DFT results

HSE06 gives a Ru dopant on a Ga site in hexagonal gallium nitride (charge 0, spin 1/2, about Cs symmetry, nucleus: Ru with 4 N at 2.00 to 2.04 Å, part of the defect and with the most spin) (remark: transition-metal guests' couplings missed their lab check; the orbital term is left out, and may be large) a ¹⁰¹Ru HFC tensor eigenvalue with the smallest absolute value of 8.30 MHz, a principal component of the ruthenium-101 hyperfine interaction with the second-largest magnitude of 46.9 MHz, a principal component of the ruthenium-101 hyperfine interaction with the greatest magnitude of 116 MHz and an A_iso core-polarization term for ¹⁰¹Ru of 17.5 MHz.